First-principles data

## orthorhombic BaFe₃(PO₄)₃ in Imma
DFT-HSE06 results
sizes of the largest moments within atomic spheres (Fe): 4.10 μB

## tetragonal LiMnVF₆ in P4₂nm
DFT-HSE06 results
sizes of the largest moments within atomic spheres (Mn): 4.25 μB
sizes of the largest moments within atomic spheres (V): 1.54 μB

## ZnIn2CrCl6 in Cm
DFT-HSE06 results
sizes of the largest moments within atomic spheres (Cr): 3.41 μB

## tetragonal K₂BP₂O₈ in I-42d
DFT-HSE06 results
sizes of the largest moments within atomic spheres (O): 0.18 μB

## orthorhombic CsRbZnF₅ in Pmmm
DFT-HSE06 results
sizes of the largest moments within atomic spheres (Zn): 0.31 μB
sizes of the largest moments within atomic spheres (F): 0.18 μB

## triclinic AgGeH₂F₈ in P-1
DFT-HSE06 results
sizes of the largest moments within atomic spheres (Ag): 0.64 μB

## LiMoF4 in P21/c
DFT-HSE06 results
sizes of the largest moments within atomic spheres (Mo): 1.70 μB

## K2MoI2Cl4 in C2/m
DFT-HSE06 results
sizes of the largest moments within atomic spheres (Mo): 1.39 μB